Calculated properties

According to GGA-PBEsol, Fe5Co3B8 (Cm) has a unit-cell parameter a of 10.39 Å, a b lattice parameter of 6.006 Å and a c lattice constant of 3.915 Å. At the PET-MAD-S 1.6 (machine-learned potential) level, monoclinic ordered Na0.25Li0.75N3 (C2/m, No. 12) shows a formation enthalpy of -0.19 eV atom⁻¹. At the r²SCAN+D3(BJ) level, neutral Va_Ga (11-fold site) in tetragonal Ga5YZn (P4/mmm, No. 123) (supercell of 28 atoms) shows a N(E) within ~0.4 eV of E_F of 0.328 states/eV per atom. At the GGA-PBEsol level, Cd_Zn in tetragonal ordered Zn2Sn0.5Ge0.5O4 (I-4m2, No. 119) (sublattice concentration 1/8) shows a unit-cell parameter a of 6.074 Å, a c lattice constant of 8.553 Å, an average distance from the dopant site to its 6 nearest neighbors of 2.248 Å and a ΔV/V (per-atom volumes) of 2.544 %. At the r²SCAN level, Sb substituting for Al (site 1 of 3) in WAl5 (P6322) (1 in 30) shows a unit-cell parameter a of 4.907 Å, a c lattice constant of 8.845 Å, an average distance from the dopant site to its 12 nearest neighbors of 2.859 Å and a ΔV/V (per-atom volumes) of 1.727 %. According to rVV10, a sheet of trigonal FeNiTe (P-3m1, No. 164) (1-layer) has a N(E) within ~0.2 eV of E_F of 0.714 states/eV per atom, a DOS spin polarization near E_F of -8.89 % and an orbital magnetic moment of the most magnetic element of 0.050 Bohr magnetons. According to HSE06, neutral Va_N in tetragonal N2OZr2 (I4/mmm, No. 139) (relative to the pure elements, supercell of 25 atoms) (remark: doubtful: it includes the strain energy of another functional's geometry) has a formation energy of 4.17 eV. At the r²SCAN level, Ru_Cu in 3R β-CCuNS (sublattice concentration 1/8) shows a unit-cell parameter a of 3.810 Å, a c lattice constant of 16.43 Å, an average distance from the impurity site to its closest neighbour of 2.035 Å and a ΔV/V (per-atom volumes) of 1.456 %. According to LDA, the (110) surface of InSn3Se4 (P4/mmm) (11.8 Å film) (remark: doubtful: the cells may differ in a second way, such as a distortion that only some of them made, so their differences needn't come from the stated change) has a N(E) within ~0.2 eV of E_F of 0.186 states/eV per atom. According to HSE06, Ni substituting for Rh in MoIr2Rh (Cmcm) (1 in 8) has a N(E) within ~0.4 eV of E_F of 0.540 states/eV per atom. According to LDA, a sheet of α-I2Zr (N = 4 layers) (remark: doubtful: the gap is so narrow that the bands may be inverted) has a direction-averaged hole mass m_h (harmonic mean) of 0.725 mₑ. According to GGA-PBEsol, the tetragonal Ag3Hf (100) surface (P4/nmm, No. 129) (film 4.8 angstroms in thickness) has an E_surf of 1.53 J m⁻².